DFT results

r²SCAN + transition-state theory run on oxygen interstitial (O_i) in a-In-Ga-Zn-O with In:Ga:Zn = 2:1:2, site-averaged (remark: a learned potential made the glass; not checked against measurements; it may sooner change its charge at some sites; a lower hop is often missed) finished: log10 Γ for the lowest-barrier hop of the extra oxide ion, Γ in s⁻¹, q = -2, 100 °C = 4.5, log10 Γ for the lowest-barrier hop of the extra oxide ion, Γ in s⁻¹, q = -2, 250 °C = 6.9, log10 Γ for the lowest-barrier hop of the extra oxide ion, Γ in s⁻¹, q = -2, 400 °C = 8.2
HISS + transition-state theory with r²SCAN prefactors run on H at an interstitial site in amorphous In-Ga oxide (In:Ga = 2:1 at. ratio), site-averaged (remark: a learned potential made the glass; not checked against measurements; in r2SCAN it would probably ionise first at some sites; leaves out hops that are too fast for the theory, which lowers the mean) finished: log10 rate constant (s⁻¹) at 400 °C for M–H → M′–H transfer over the lowest barrier, q = -1 = 6.9
DD-PBE0 + transition-state theory with r²SCAN prefactors run on F on O's site in amorphous In-Ga-Zn oxide (In:Ga:Zn = 3:2:1), mean over sites (remark: a learned potential made the glass; not checked against measurements; a lower hop is often missed; one hop doesn't show how mobile it is) finished: log10 of the lowest-barrier F jump rate, s⁻¹, charge state +1, T = 100 °C = -7.2, log10 of the lowest-barrier F jump rate, s⁻¹, charge state +1, T = 250 °C = -1.4, log10 of the lowest-barrier F jump rate, s⁻¹, charge state +1, T = 400 °C = 1.8
HSE06 + transition-state theory with r²SCAN prefactors run on a-InGaZnO (In:Ga:Zn = 1:4:1) with one O atom replaced by F, site-averaged (remark: a learned potential made the glass; not checked against measurements; a lower hop is often missed; one hop doesn't show how mobile it is) finished: log10 of the lowest-barrier F jump rate, s⁻¹, charge state +1, T = 100 °C = -8.8, log10 of the lowest-barrier F jump rate, s⁻¹, charge state +1, T = 250 °C = -2.6, log10 of the lowest-barrier F jump rate, s⁻¹, charge state +1, T = 400 °C = 0.8